PBEsol ΔSCF on r2SCAN+rVV10 geometries predicts that a surface O atom (bonded to Ir, and to B of the adsorbate; 0.8 Å above the adsorbate-free surface's top heavy atom) beside reacted B2H6 (split into B2H4 (on Ir and O) and 2 × H (on Ir)) on (2×2)-O_fcc/Ir(111) at θ_O = 0.25 (coverage 0.98 per nm²) (remark: its lab check passed, but had no case like this; other products may be lower) has a binding energy of the O 1s photoemission line (zero at the Fermi level, calibrated using one measured line) of 529.57 eV.
HSE06-D3(BJ) on r2SCAN+rVV10 geometries predicts that a bilayer of WSSe (S-W-Se from the bottom) on MoSSe (S-Mo-Se from the bottom) in AbA BcB stacking (sites lettered from the bottom, anions in capitals, strained to a common lattice) (remark: not checked against measurements) has an electrostatic potential of the top vacuum region relative to the bottom one of 1446.5 mV.
rev-vdW-DF2 predicts that cleavage of CH3NH* into CH3* and NH* on γ-TiAl(110) terminated by Al (remark: not checked against measurements) has a reaction energy at infinite separation of the adsorbed species of -0.43 eV.
PBEsol ΔSCF on HSE06 geometries predicts that a Si atom (bonded to 3 C at 2.00 to 2.02 Å; 0.0 Å from the defect's centre; 0.5 Å into the 4H-SiC from the interface at the Si face (0001) of 4H-SiC) at a Si dangling bond (backed by three C) (charge -1; 0.5 Å into the 4H-SiC from the interface at the Si face (0001) of 4H-SiC) in a stack of nitrided SiO2 on the polar faces of 4H-SiC (remark: atoms' shifts narrowly missed their lab check; one small model of the interface; the frozen core made Si's shifts 12% too large in test molecules) has a Si 2p CLS vs. the same atom with the defect absent of -1.86 eV, a Si 2p initial-state shift referenced to the same atom without the defect of -1.56 eV and a screening part of the defect-induced Si 2p core-level shift (same atom, with vs. without the defect) of -0.30 eV.
RPBE//rev-vdW-DF2 gives MoO2Cl2* + H* → MoO2Cl* + HCl* over Mo(321) at an H precoverage of 10.8 per nm² (1.11 nm² cell) (remark: the layer rearranges into a higher form than its reference, and a lower one may exist; only an estimate, as no saddle converged; the clean surface's value is doubtful) a transition-state destabilization relative to the clean surface, both energies referenced to the gas (positive = less stable) of 1.69 eV.
r2SCAN+rVV10 on rescaled PBEsol geometries predicts that adsorbed atomic N on the (111) surface of cubic Cu (copper) (Fm-3m) (unreconstructed, with the A step (close-packed, with a square microfacet), on the vicinal (557) surface with terraces 12.4 Å wide, one N per 7.6 Å of step, with N at the step, bonded to 2 Cu of the step's edge and 2 Cu of the step's foot) (remark: not checked against measurements) has a ΔE vs. lowest-energy terrace site of -0.71 eV.
rev-vdW-DF2 predicts that SiH2I adsorbed on Ru/Si-terminated CsCl-type RuSi(110) precovered with 6.2 CO per nm² (0.97 nm² cell) has a minimum adsorbate–surface Si–Ru distance of 2.39 Å, a shortest Si_ads–Si_surf distance of 2.82 Å, a minimum adsorbate–surface H–Ru distance of 1.77 Å, a maximum Si–H bond distance in the adsorbate of 1.67 Å and a Si–I bond distance in the adsorbate of 2.48 Å.
r2SCAN+rVV10 predicts that one Ta atom on free-standing monolayer 1H-WS2 with two neighbouring S vacancies in the upper face (remark: this method missed its lab check; the highest hop lies on one face, not in the crossing) has a transition-state energy relative to the isolated atom, for passage through the sheet of -2.27 eV, an energy change on moving one Ta atom from the bulk to the transition state for crossing the sheet of 6.04 eV and a transition-state energy of through-layer migration, adatom on the pristine layer as reference of 0.09 eV.
HSE06 ΔSCF on r2SCAN+rVV10 geometries predicts that a C atom (bonded to 3 H and C; one of 2 alike) of intact adsorbed AlMe2(OiPr) on InGaZnO4 (amorphous, 6.9 surface OH per nm²) (coverage 0.86 per nm²) (remark: not checked against measurements; one small patch, and a learned potential made the glass; the surface is metastable, as it has a lower form; a bond of the surface opens) has a carbon 1s core-electron binding energy shift (ΔCEBE) relative to C bonded to 3 H and one C in gaseous (CH3)2AlOCH(CH3)2 of -0.83 eV.
r2SCAN-D4//ωB97X-D3(BJ) gives the gas-phase ion-pair formation e⁻ + AlMe2(CH2SiMe3) → AlMe(CH2SiMe3)⁺ (rearranged) + CH3⁻ + e⁻ (remark: not checked against measurements) a thermochemical threshold E_th(0 K) of 9.09 eV.
LC-ωPBE-D3(BJ)/SMD//B3LYP-D4 with no outer waters and a literature proton hydration energy gives the aqueous half-reaction [Cu(H2O)6]³⁺ + e⁻ ⇌ [Cu(H2O)6]²⁺ (remark: the same calculation in ωB97M-V/SMD missed its lab check; the method's mean absolute error on like measurements is 0.44 V) an E⁰ vs. standard hydrogen electrode of 3.63 V.
PBEsol ΔSCF on r2SCAN+rVV10 geometries gives a B atom (bonded to 3 Cl, and to O of the surface) of intact adsorbed BCl3 on SiO2 (amorphous, 4.1 surface OH per nm²) (coverage 0.69 per nm²) (remark: its lab check passed, but had no case like this; one small patch, and a learned potential made the glass; the surface is metastable, as it has a lower form) a B 1s binding energy (referenced to the vacuum level of the adsorbate-free surface, calibrated to one measured line) of 199.12 eV.